Formula	System	Functional	Remark	Energy relative to the rutile phase [meV per formula unit]
anatase TiO2 co-doped with 1 Zn and 2 Ta on Ti sites per 16 formula units	energetically preferred among sampled configurations, mechanically free	HSE06 on r2SCAN+rVV10 geometries	the same calculation in r2SCAN+rVV10 missed its lab check; the rutile cell can't hold a distortion that may lower it; these methods wrongly put other TiO2 phases below rutile	-76.6
boron-doped anatase TiO2 (16 f.u. cell, 3 Ti → B, 1 additional B inserted interstitially)	energetically preferred among sampled configurations, mechanically free	HSE06 on r2SCAN+rVV10 geometries	the same calculation in r2SCAN+rVV10 missed its lab check; the rutile cell can't hold a distortion that may lower it; these methods wrongly put other TiO2 phases below rutile	-16.7
anatase-phase TiO2 with vanadium substituting for 4 of the titanium atoms and 1 titanium vacancy in 12 formula units	energetically preferred among sampled configurations, mechanically free	r2SCAN+rVV10	this method missed its lab check; another form of the cell is lower in this method; these methods wrongly put other TiO2 phases below rutile	-4.8
anatase TiO2 with 1 Ga for Ti and 1 Sb for Ti in 16 formula units	lowest arrangement found, stress-free	LDA	the same calculation in r2SCAN+rVV10 missed its lab check; these methods wrongly put other TiO2 phases below rutile	7.7
α-PbO2-type TiO2 with 1 Be for Ti and 1 W for Ti in 16 formula units	lowest arrangement found, stress-free	r2SCAN+rVV10	this method missed its lab check; the rutile cell is partly reconstructed; the rutile cell can't hold a distortion that may lower it; the α-PbO2-type cell is partly reconstructed; these methods wrongly put other TiO2 phases below rutile; the α-PbO2-type cell's phonons weren't tested	-8.9
α-PbO2-type TiO2 with 2 Ga for Ti and 1 W for Ti in 16 formula units	lowest arrangement found, stress-free	r2SCAN+rVV10	this method missed its lab check; these methods wrongly put other TiO2 phases below rutile; the α-PbO2-type cell's phonons weren't tested	-15.4
α-PbO2-type TiO2 co-doped with 1 In on Ti sites and 1 F on O sites in 16 formula units	energetically preferred among sampled configurations, mechanically free	LDA	the same calculation in r2SCAN+rVV10 missed its lab check; these methods wrongly put other TiO2 phases below rutile; the α-PbO2-type cell's phonons weren't tested	-24.0